Calculated properties

| Compound | Space group | Case | Method | Remark | Result | expt. |
|---|---|---|---|---|---|---|
| Zn3CrN4 | Pmn2_1 | - | HSE06, on r2SCAN's cells | - | strain-induced shift in HSE06 E_g at 1% in-plane tension 6.0 meV | - |
| Y2BeC2 | I4/mmm | - | HSE06 | - | calculated bandgap energy 0.0 eV | - |
| chromium orthoniobate (CrNbO4) | I4_1md | - | r²SCAN | - | average volume per atom 11 A^3/atom | - |
| Ba2TiO3(O2) | P2_12_12_1 | (010) surface plane | r²SCAN | - | surface energy 0.7 J m⁻² | - |
| Sc5Se6S2 | R-3m | (01-12) surface plane | RPBE | - | H adsorption energy (RPBE) 0.10 eV | - |
| Hf3InGaB3 | P321 | - | r²SCAN | - | rigidity modulus 82 GPa; Young modulus 209 GPa | - |
| CaPt17S36 | P2/m | - | HSE06+D3 | - | calculated density 7.54 g/cm3; formation energy with respect to competing phases 61 meV/atom | - |
| wurtzite aluminum monophosphide | - | Mg incorporated on the Al sublattice (Mg_Al) | a hydrogen-like model (on r2SCAN's band mass) | a hydrogen-like estimate | dopant acceptor ionization energy E_A − E_V 0.13 eV; depth of the defect's deepest level from the nearer band edge 0.13 eV | - |
| Co4Pt4Cu | C2/m | - | r²SCAN | - | magnetic moment 1.0 μ_B/atom | - |
| CoIrN4I3 | Cmmm | - | r²SCAN | - | maximum local magnetic moment 2.42 μ_B; saturation magnetisation μ_0M_s 0.00 T; energy gain of the FM state over the most stable alternative spin configuration -40 meV per magnetic atom | - |
| KHgB2CN | Cm | - | r2SCAN+rVV10 | the magnetic order is undecided | magnetic moment 0.0 μ_B/atom | - |
| CuZr2N3 | R-3m | - | HSE06 | - | magnetic moment 0.0 μ_B/atom | - |
| potassium metatitanate (K2TiO3) | Cmce | - | r²SCAN | - | calculated density 2.70 g/cm3; formation energy with respect to competing phases 18 meV/atom; crystal binding energy relative to isolated atoms 5.12 eV atom⁻¹ | K2TiO3 (Cmcm): density 3.1 g/cm³ |
| Sr2CeRuO6 | P2_1/c | - | r²SCAN | - | average volume per atom 14 A^3/atom | - |
| ZnAl6As4Se4 | Pm | - | r2SCAN+rVV10 | - | magnetic moment 0.0 μ_B/atom | - |
| Sr2PtGe | Amm2 | - | r2SCAN+rVV10 | - | formation energy per atom -0.8 eV atom⁻¹ | - |